formula & system & theory & remark & result \\
\hline
SrMoO$_{3}$(001)/BaTiO$_{3}$(001)/SrRuO$_{3}$(001) stack, listed top to bottom, with both electrodes SrO-terminated and tetragonal P4mm BaTiO$_{3}$, short-circuited & 17 cation planes thick, ending in TiO2, cubic perovskite SrRuO3 and cubic perovskite SrMoO3 strained to fit the film, abrupt single-domain model, polarized away from the top interface, reached by spontaneous reversal from the opposite polarity, at the interface that the polarization points toward & r2SCAN+rVV10 & not checked against measurements & interfacial separation (outermost film cations to first electrode plane) 1.88 Å; interface-plane rumpling on the electrode side 0.12 Å; net Bader charge on the half of the electrode adjacent to the interface 0.53 e/nm²; average net Bader charge of the outermost O in the film -1.32 e; maximum height of the film's O atoms above its outermost cation plane -0.09 Å \\
slab of Pca2_1 Hf$_{0.5}$Zr$_{0.5}$O$_{2}$(001) in contact on both sides with the Si face of short-circuited CoSi$_{2}$(001) electrodes & 8 cation planes thick, ordered alloy, fluorite-type CoSi2 strained to fit the film, abrupt single-domain model, polarization counted from cubic fluorite, with 1/2 O removed and 1/2 F added for each outermost cation at its top interface, polarized away from the top interface, at the interface that the polarization points toward & r2SCAN+rVV10 & not checked against measurements; the electrode is strained by up to 5.1% & interfacial separation (outermost film cations to first electrode plane) 2.30 Å; interface-plane rumpling on the electrode side 0.07 Å; net Bader charge on the half of the electrode adjacent to the interface 1.49 e/nm²; average net Bader charge of the outermost O in the film -1.49 e; maximum height of the film's O atoms above its outermost cation plane 0.61 Å \\
a shorted capacitor of tetragonal (P4mm) KNbO3 (001) between Ru-ended RuAl(001) electrodes & 16 cation planes thick, ending in NbO2 below and KO above, CsCl-type RuAl strained to fit the film, abrupt single-domain model, polarized toward the top interface, at the interface that the polarization points toward & r2SCAN+rVV10 & not checked against measurements; the electrode is strained by up to 5.8% & interfacial separation (outermost film cations to first electrode plane) 2.48 Å; interface-plane rumpling on the electrode side 0.35 Å; net Bader charge on the half of the electrode adjacent to the interface 0.92 e/nm²; average net Bader charge of the outermost O in the film -1.14 e; maximum height of the film's O atoms above its outermost cation plane 0.22 Å \\
MFM capacitor at V = 0 (film: Pca21 ZrO$_{2}$ (001), both electrodes: Mo (110)) & 8 cation planes thick, bcc Mo strained to fit the film, abrupt single-domain model, polarization counted from cubic fluorite, with 1/2 H added for each outermost cation at its top interface, polarized away from the top interface, at the interface that the polarization points away from & r2SCAN+rVV10 & not checked against measurements & interfacial separation (outermost film cations to first electrode plane) 2.81 Å; interface-plane rumpling on the electrode side 0.28 Å; net Bader charge on the half of the electrode adjacent to the interface 4.34 e/nm²; average net Bader charge of the outermost H in the film -0.49 e; average net Bader charge of the outermost O in the film -1.24 e; maximum height of the film's H atoms above its outermost cation plane 1.73 Å \\
short-circuited TiN(111)/Al$_{0.67}$Sc$_{0.33}$N(0001)/TiN(111) capacitor with a wurtzite film and Ti-terminated electrodes & 8 cation planes thick, ordered alloy with zigzag chains of the rarer cation, rock-salt TiN strained to fit the film, single domain, with 1/3 F added for each outermost cation at its top interface, polarized away from the top interface, at the interface that the polarization points toward & r2SCAN+rVV10 & not checked against measurements; the electrode is strained by up to 5.6%; an interface reacted & interfacial separation (outermost film cations to first electrode plane) 2.61 Å; interface-plane rumpling on the electrode side 0.21 Å; net Bader charge on the half of the electrode adjacent to the interface -0.16 e/nm²; average net Bader charge of the outermost N in the film -2.23 e; maximum height of the film's N atoms above its outermost cation plane -0.53 Å \\
Pt(111)/wz-Al$_{0.67}$Sc$_{0.33}$N(0001)/Pt(111) heterostructure under short-circuit conditions & 8 cation planes thick, ordered alloy with zigzag chains of the rarer cation, fcc Pt strained to fit the film, abrupt single-domain model, with Sc in place of all the outermost cations at its top interface, polarized toward the top interface, at the interface that the polarization points toward & r2SCAN+rVV10 & not checked against measurements & interfacial separation (outermost film cations to first electrode plane) 2.55 Å; interface-plane rumpling on the electrode side 0.03 Å; net Bader charge on the half of the electrode adjacent to the interface -4.92 e/nm²; average net Bader charge of the outermost N in the film -1.85 e; maximum height of the film's N atoms above its outermost cation plane -0.72 Å \\
MFM capacitor at V = 0 (film: Pca21 ZrO$_{2}$ (111), both electrodes: Ru (0001)) & 6 cation planes thick, hcp Ru strained to fit the film, abrupt single-domain model, polarization counted from cubic fluorite, with 1/2 O added for each outermost cation at its top interface, polarized away from the top interface, at the interface that the polarization points away from & r2SCAN+rVV10 & not checked against measurements & interfacial separation (outermost film cations to first electrode plane) 3.19 Å; interface-plane rumpling on the electrode side 0.26 Å; net Bader charge on the half of the electrode adjacent to the interface 5.00 e/nm²; average net Bader charge of the outermost O in the film -1.18 e; maximum height of the film's O atoms above its outermost cation plane 2.09 Å \\
Co(0001)/w-Al$_{0.67}$Sc$_{0.33}$N(0001)/Co(0001) junction in short circuit & 8 cation planes thick, ordered alloy with zigzag chains of the rarer cation, hcp Co strained to fit the film, abrupt single-domain model, at the interface that the polarization points away from & r2SCAN+rVV10 & not checked against measurements; an electrode reconstructed & interfacial separation (outermost film cations to first electrode plane) 2.43 Å; interface-plane rumpling on the electrode side 0.31 Å; net Bader charge on the half of the electrode adjacent to the interface 2.63 e/nm²; mean magnetic moment in the electrode's first plane 1.86 μB; average net Bader charge of the outermost N in the film -1.98 e; maximum height of the film's N atoms above its outermost cation plane 0.84 Å \\
MFM capacitor at V = 0 (film: Pca21 Hf$_{0.5}$Zr$_{0.5}$O$_{2}$ (001), both electrodes: TiN (111) with Ti termination) & 8 cation planes thick, ordered alloy, rock-salt TiN strained to fit the film, single domain, polarization counted from cubic fluorite, with Al in place of all the outermost cations and 1/2 O removed for each outermost cation at its top interface, polarized away from the top interface, at the interface that the polarization points away from & r2SCAN+rVV10 & not checked against measurements; the film became distorted at an interface; the film reconstructed here & interfacial separation (outermost film cations to first electrode plane) 2.70 Å; interface-plane rumpling on the electrode side 0.21 Å; net Bader charge on the half of the electrode adjacent to the interface 5.58 e/nm²; average net Bader charge of the outermost O in the film -1.52 e; maximum height of the film's O atoms above its outermost cation plane 1.56 Å \\
MFM capacitor at V = 0 (film: Pca21 Hf$_{0.5}$Zr$_{0.5}$O$_{2}$ (001), both electrodes: Mo (110)) & 8 cation planes thick, ordered alloy, bcc Mo strained to fit the film, abrupt single-domain model, polarization counted from cubic fluorite, with V in place of all the outermost cations and 1/2 O added for each outermost cation at its top interface, polarized toward the top interface, at the interface that the polarization points toward & r2SCAN+rVV10 & not checked against measurements; the film reconstructed here & interfacial separation (outermost film cations to first electrode plane) 2.44 Å; interface-plane rumpling on the electrode side 0.29 Å; net Bader charge on the half of the electrode adjacent to the interface 5.14 e/nm²; average net Bader charge of the outermost O in the film -1.12 e; maximum height of the film's O atoms above its outermost cation plane 1.31 Å \\
shorted capacitor of wurtzite AlN (0001) on Pt(111) and under Ti-ended TiN(111) & 8 cation planes thick, fcc Pt and rock-salt TiN strained to fit the film, abrupt single-domain model, polarized toward the top interface, at the interface that the polarization points away from & r2SCAN+rVV10 & not checked against measurements; an electrode reconstructed & interfacial separation (outermost film cations to first electrode plane) 2.63 Å; interface-plane rumpling on the electrode side 0.33 Å; net Bader charge on the half of the electrode adjacent to the interface 1.22 e/nm²; average net Bader charge of the outermost N in the film -1.96 e; maximum height of the film's N atoms above its outermost cation plane 0.52 Å \\
MFM capacitor at V = 0 (film: Pca21 Hf$_{0.5}$Zr$_{0.5}$O$_{2}$ (001), both electrodes: W (110)) & 8 cation planes thick, ordered alloy, bcc W strained to fit the film, abrupt single-domain model, polarization counted from cubic fluorite, with Ti in place of the metal of the electrode's first plane at its top interface, polarized toward the top interface, at the interface that the polarization points toward & r2SCAN+rVV10 & not checked against measurements; the film reconstructed here & interfacial separation (outermost film cations to first electrode plane) 2.61 Å; interface-plane rumpling on the electrode side 0.43 Å; net Bader charge on the half of the electrode adjacent to the interface 5.82 e/nm²; average net Bader charge of the outermost O in the film -1.41 e; maximum height of the film's O atoms above its outermost cation plane 1.50 Å \\
short-circuited TiC(111)/Zn$_{0.67}$Mg$_{0.33}$O(0001)/TiC(111) capacitor with a wurtzite film and Ti-terminated electrodes & 8 cation planes thick, ordered alloy with zigzag chains of the rarer cation, rock-salt TiC strained to fit the film, single domain, at the interface that the polarization points toward & r2SCAN+rVV10 & not checked against measurements; the electrode is strained by up to 6.1%; an interface reacted & interfacial separation (outermost film cations to first electrode plane) 2.82 Å; interface-plane rumpling on the electrode side 0.01 Å; net Bader charge on the half of the electrode adjacent to the interface 8.64 e/nm²; average net Bader charge of the outermost O in the film -1.41 e; maximum height of the film's O atoms above its outermost cation plane 1.82 Å \\